## MgRh2Sb (space group I4/mmm)
r2SCAN results
atomic volume: 15.7 Å³/atom

## SrMn(CO3)2 (space group R-3)
r²SCAN+U results
mean Bader basin volume V_Bader of Sr: 17.1 Å^3
mean Bader basin volume V_Bader of Mn: 10.0 Å^3
mean Bader basin volume V_Bader of C: 3.3 Å^3
mean Bader basin volume V_Bader of O: 14.6 Å^3

## Pb4HgCl8 (space group C2/m)
r²SCAN+rVV10 results
mean Bader basin volume V_Bader of Pb: 24.2 Å^3
mean Bader basin volume V_Bader of Hg: 40.4 Å^3
mean Bader basin volume V_Bader of Cl: 32.0 Å^3

## La3Rh8Sn (space group R3m)
r2SCAN results
optical dielectric constant (real part, 633 nm): -10
imaginary part of the dielectric function at 633 nm: 24

## Sc2Co5CuB2 (space group P4/mbm)
r2SCAN results
B 2p orbital occupancy per atom: 2.8
band center ε_2p − EF of occupied B states: -3.86 eV

## YZnGe (space group P63/mmc)
r2SCAN results
Y 4d partial density of states at the Fermi level per eV per Y atom: 0.38
Zn 3d partial density of states at the Fermi level per eV per Zn atom: 0.008
Ge 4s partial density of states at the Fermi level per eV per Ge atom: 0.004
Ge 4p partial density of states at the Fermi level per eV per Ge atom: 0.080

## La7Ta3W4O30 (space group P-1)
r2SCAN results
calculated smallest valence-to-conduction band separation at the same k-point: 3.89 eV
calculated Eg^SOC: 3.78 eV

## La2Ge3 (space group Immm)
r2SCAN results
volume-normalized absorption cross section of a small nanosphere in water (400–700 nm): 13 μm²/μm³
volume-normalized absorption cross section of a small nanosphere in water (700–1350 nm): 3.6 μm²/μm³

## TlMgPuBr6 (space group P-31c)
HSE06 results
calculated smallest valence-to-conduction band separation at the same k-point: 3.35 eV

## Y3MgN (space group Cmmm)
r2SCAN results
elastic stiffness C11: 132 GPa
elastic stiffness C12: 17.0 GPa
elastic stiffness C13: 47.6 GPa
elastic stiffness C22: 137 GPa
elastic stiffness C23: 48.4 GPa
elastic stiffness C33: 126 GPa

## γ-MnO(OH) (space group P21/c)
r²SCAN+U results
energy separation to the next valence band of the same spin: 0.06 eV

## Sc3Ni2PdSn3 (space group P-62m)
r2SCAN results
ρλ figure of merit along the worst transport axis: 164 ×10⁻¹⁶ Ω m²